First-principles data

With DFT-HSE06, we obtain for a neutral Mg interstitial in MgPb2SnTe4 (P2/m) (32-atom cell, from the pure elements) (remark: doubtful: it includes the strain energy of another functional's geometry) a defect formation enthalpy ΔHf of 1.1 eV.
Calculations on a neutral Mg vacancy in Mg6NiO8 (Fm-3m) (30-atom cell, from the pure elements) with DFT-HSE06 (remark: doubtful: it includes the strain energy of another functional's geometry) yield a defect formation enthalpy ΔHf of 9.8 eV.
With DFT-PBEsol, we obtain for a neutral Sr vacancy in BaSrSi (Pnma) (24-atom cell, from the pure elements) a defect formation enthalpy ΔHf of 2.3 eV.
Calculations on a neutral vacant cadmium site (VCd) (site 3 of 3) in MgCd5Te6 (No. 146) (supercell size: 24 atoms, reference: pure elements) with DFT-PBEsol yield a defect formation enthalpy ΔHf of 2.7 eV.